{"compound": "zinc-blende AlAs", "space_group": "F-43m", "system": "interstitial Ca, in the lowest form on its migration path", "method": "r2SCAN", "remark": "not checked against measurements", "principal value of the isotropic elastic dipole tensor, P, for q = +2 and EF = E_VBM (positive = expansive) [eV]": 10.9}
{"compound": "GaP", "system": "He_i, in the lowest-energy configuration along its migration path", "method": "HSE06", "remark": "not checked against measurements", "triply degenerate eigenvalue of the elastic dipole tensor (q = 0, > 0 for dilatation of the crystal) [eV]": 2.3}
{"compound": "ZnSe", "system": "P_Se, lowest-energy structure taken separately for each charge", "method": "HSE06", "remark": "not checked against measurements", "principal value of the isotropic elastic dipole tensor, P, for q = -1 and EF = E_VBM (positive = expansive) [eV]": -1.9}
{"compound": "GaAs", "system": "Ca_Ga, lowest-energy structure taken separately for each charge", "method": "DD-r2SCAN", "principal value of the isotropic elastic dipole tensor, P, for q = -1 and EF = E_VBM (positive = expansive) [eV]": 10.0}